Calculated properties

Within PBEsol on rescaled r²SCAN geometries, the bound Cl–vacancy pair, with the vacancy on the Ir site, in tetragonal IrO2 (space group P4_2/mnm) (Cl coordination: 4 O, incl. E_f(V_Ir) vs. elemental Ir, Cl source: Cl2 gas) (remark: not checked against measurements) is found to have a solution energy (without zero-point energy) of 4.99 eV and a solution energy (with zero-point energy from r2SCAN) of 5.02 eV. an interstitial Mn atom in porous organosilicate glass (SiCOH) with two methyls per three Si atoms (for q = 0, averaged over cells with only the lowest-energy site of each counted) was studied in PBEsol on r²SCAN geometries (remark: not checked against measurements; the glass is a bond-switching model), where its solution energy (against bulk Mn) equals 3.41 eV and its solution energy (against a free Mn atom) equals -1.14 eV. A Sn-for-N substitution in hexagonal NbN (space group P-6m2) was studied in PBEsol on r²SCAN geometries (remark: not checked against measurements), where its solution energy (against bulk Sn and N2) equals 11.16 eV. Within rev-vdW-DF2 on r²SCAN+rVV10 geometries, one NO molecule in amorphous carbon-doped silicon oxide (SiCOH) with a methyl/Si molar ratio of unity (represented by Si22C22O33H66) (lowest-energy site in one cell, centered 2.36 Å from the nearest atom of the pristine glass, shortest contact O–H 2.67 Å) (remark: not checked against measurements; the glass is a bond-switching model; the search can miss sites where the gas takes an electron or reacts) is found to have a solution energy (from the free gas, negative if bound) of -0.26 eV. Nb on Ir's site in IrAl (space group Pm-3m) was studied in r2SCAN (remark: not checked against measurements; the ideal crystal is unstable in this method), where its solution energy (against bulk Nb and bulk Ir) equals 2.34 eV. A Ni-for-Ti substitution in orthorhombic TiSi (space group Pnma) (rich limits from the elemental reference phases or the onset of spontaneous vacancy formation, neglecting secondary compound phases) was studied in PBEsol on r²SCAN geometries (remark: not checked against measurements), where its solution energy (Ti-rich, Ni from bulk Ni) equals 2.29 eV and its solution energy (Si-rich, Ni from bulk Ni) equals 0.58 eV. Within r2SCAN, a Be-for-Ni substitution in trigonal Ni2Al3 (space group P-3m1) (remark: not checked against measurements) is found to have a solution energy (against bulk Be and bulk Ni) of 1.33 eV. A Mo-for-Si substitution in orthorhombic TiSi2 (space group Cmcm) (energetically preferred site among the inequivalent ones) was studied in optB86b-vdW on r²SCAN geometries (remark: not checked against measurements), where its solution energy (against bulk Mo and bulk Si) equals 1.35 eV. Within optB86b-vdW on r²SCAN geometries, a Cd-for-Al substitution in cubic RhAl (space group Pm-3m) (remark: not checked against measurements) is found to have a solution energy (against bulk Cd and bulk Al) of 1.95 eV. Within r2SCAN, an extra Co atom in amorphous sp²-bonded BN (charge +1, Fermi level at mid-gap, mean over cells' lowest sites) (remark: not checked against measurements; the glass is a bond-switching model; the glass settled further in some cells) is found to have a solution energy (against bulk Co) of 1.57 eV and a solution energy (against a free Co atom) of -3.05 eV. A La-for-Ta substitution in hexagonal TaSi2 (space group P6_222) (rich limits from the elemental reference phases or the onset of spontaneous vacancy formation, neglecting secondary compound phases) was studied in PBEsol on r²SCAN geometries (remark: not checked against measurements), where its solution energy (Ta-rich, La from bulk La) equals 3.93 eV and its solution energy (Si-rich, La from bulk La) equals 2.19 eV. A Ta-for-Mo substitution in hexagonal MoC (space group P-6m2) was studied in PBEsol on r²SCAN geometries (remark: not checked against measurements), where its solution energy (against bulk Ta and bulk Mo) equals -0.13 eV. A Cr-for-Al substitution in tetragonal Ru2Al3 (space group I4/mmm) (most stable of the symmetry-inequivalent sites, chemical-potential limits from the pure elements or the onset of spontaneous vacancies, other compounds neglected) was studied in r2SCAN (remark: not checked against measurements), where its solution energy (Ru-rich, Cr from bulk Cr) equals 0.27 eV and its solution energy (Al-rich, Cr from bulk Cr) equals 1.55 eV. The bound B–vacancy pair, with the vacancy on the Al site, in hexagonal V2AlC (space group P6_3/mmc) (B with 6 V and 6 Al neighbors, incl. vacancy formation, μ_B from B2H6 with H2 released, μ_Al from pure Al) was studied in RPBE on rescaled r²SCAN geometries (remark: not checked against measurements), where its solution energy (without zero-point energy) equals 2.28 eV and its solution energy (with zero-point energy from r2SCAN) equals 1.88 eV. Within r2SCAN, a Zr-for-vanadium substitution in hexagonal VN (space group P-6m2) (rich limits from the elemental reference phases or the onset of spontaneous vacancy formation, neglecting secondary compound phases) (remark: not checked against measurements) is found to have a solution energy (V-rich, Zr from bulk Zr) of 1.33 eV and a solution energy (N-rich, Zr from bulk Zr) of -1.38 eV. The bound F–vacancy pair, with the vacancy on the Nb site, in tetragonal Nb4N3 (space group I4/mmm) (lowest in energy of the symmetry-distinct Nb sites, F coordination: 5 Nb + 12 N, incl. vacancy formation relative to elemental Nb, HF reacting to give trapped F and free H2) was studied in r²SCAN+rVV10 on rescaled r²SCAN geometries (remark: not checked against measurements), where its solution energy (without zero-point energy) equals 1.38 eV and its solution energy (with zero-point energy from r2SCAN) equals 1.30 eV. an extra Rh atom in organosilicate glass (SiCOH) with CH2 as a quarter of its bridges (charge +3, Fermi level at mid-gap, mean over cells' lowest sites) was studied in PBEsol on r²SCAN geometries (remark: not checked against measurements; the glass is a bond-switching model), where its solution energy (against bulk Rh) equals 10.73 eV and its solution energy (against a free Rh atom) equals 4.06 eV. Within RPBE on r²SCAN geometries, an Ir-for-C substitution in trigonal W2C (space group P-31m) (energetically preferred site among the inequivalent ones) (remark: not checked against measurements) is found to have a solution energy (against bulk Ir and diamond) of 4.42 eV. The bound Br–vacancy pair, with the vacancy on the N site, in tetragonal TiAlN2 (space group I4_1/amd) (Br environment Al_3Ti_3N_10, vacancy formation included, chemical potentials: Br from Br2 gas, removed N from the pure element) was studied in r2SCAN (remark: not checked against measurements), where its solution energy (without zero-point energy) equals 7.95 eV and its solution energy (with zero-point energy) equals 7.99 eV. A Rh-for-N substitution in trigonal Ta2N (space group P-31m) (energetically preferred site among the inequivalent ones) was studied in RPBE on r²SCAN geometries (remark: not checked against measurements), where its solution energy (against bulk Rh and N2) equals 6.02 eV. B trapped at a vacancy of Si in CoSi2 (space group Fm-3m) (B next to 4 Co and 3 Si, including the vacancy's formation, B taken from B2H6 with release of H2, removed Si referred to the pure element) was studied in r²SCAN+rVV10 on rescaled r²SCAN geometries (remark: not checked against measurements), where its solution energy (without zero-point energy) equals 1.87 eV and its solution energy (with zero-point energy from r2SCAN) equals 1.50 eV. Within r2SCAN, interstitial C in hexagonal NbSi2 (space group P6_222) (C in its ground-state site, adjacent to 4 Si, carbon reference state: diamond) (remark: not checked against measurements) is found to have a solution energy (without zero-point energy) of 2.78 eV. Within PBEsol on r²SCAN geometries, Nb interstitial in a-Ni60Nb40 (starting positions at the largest voids, after relaxation, mean over sites) (remark: not checked against measurements; a learned potential made the glass) is found to have a solution energy (against bulk Nb) of 0.72 eV and a solution energy at the easiest hop's saddle (against bulk Nb) of 2.13 eV. Within r2SCAN, Zn interstitial in a-Ti47N33O20 (starting positions at the largest voids, after relaxation, mean over sites) (remark: not checked against measurements; a learned potential made the glass; the glass settled further at some sites) is found to have a solution energy (against bulk Zn) of 1.36 eV. Within RPBE on r²SCAN geometries, interstitial Be in cubic HfN (space group Fm-3m) (remark: not checked against measurements; it pushes an atom of N off its site) is found to have a solution energy (against bulk Be) of 4.61 eV. an interstitial Sn in 42% H a-SiC:H (net charge +1, Fermi energy at midgap, cell average over ground-state sites) was studied in r²SCAN+rVV10 on r²SCAN geometries (remark: not checked against measurements; the glass is a bond-switching model), where its solution energy (against bulk Sn) equals 2.93 eV and its solution energy (against a free Sn atom) equals -0.46 eV. Within PBEsol on r²SCAN geometries, a K-for-Ta substitution in hexagonal TaN (space group P-6m2) (remark: not checked against measurements; a structure wasn't relaxed in its final electronic state) is found to have a solution energy (against bulk K and bulk Ta) of 7.00 eV. Within PBEsol on r²SCAN geometries, an Os-for-Si substitution in orthorhombic Ni2Si (space group Pnma) (rich limits from the elemental reference phases or the onset of spontaneous vacancy formation, neglecting secondary compound phases) (remark: not checked against measurements) is found to have a solution energy (Ni-rich, Os from bulk Os) of 1.84 eV and a solution energy (Si-rich, Os from bulk Os) of 3.72 eV. Within RPBE on r²SCAN geometries, a Cd-for-Si substitution in cubic Mo3Si (space group Pm-3n) (rich limits from the elemental reference phases or the onset of spontaneous vacancy formation, neglecting secondary compound phases) (remark: not checked against measurements) is found to have a solution energy (Mo-rich, Cd from bulk Cd) of 1.49 eV and a solution energy (Si-rich, Cd from bulk Cd) of 2.72 eV. Within HSE06 on r²SCAN geometries, Ge interstitial in a-Ta3N5 (net charge +2, Fermi energy at midgap, cell average over ground-state sites) (remark: not checked against measurements; a learned potential made the glass; charge or spin leaves the guest in some cells) is found to have a solution energy (against a free Ge atom) of -4.76 eV. an extra Ga atom in amorphous Ru50Ti50 (relaxed from the largest voids, mean over sites) was studied in RPBE on r²SCAN geometries (remark: not checked against measurements; a learned potential made the glass), where its solution energy (against bulk Ga) equals -0.43 eV and its solution energy at the easiest hop's saddle (against bulk Ga) equals 0.70 eV. Within PBEsol on r²SCAN geometries, Ni on Ta's site in Ta4N3 (space group I4/mmm) (vacancy-ordered rock-salt structure, the lowest of the inequivalent sites) (remark: not checked against measurements) is found to have a solution energy (against bulk Ni and bulk Ta) of 1.78 eV.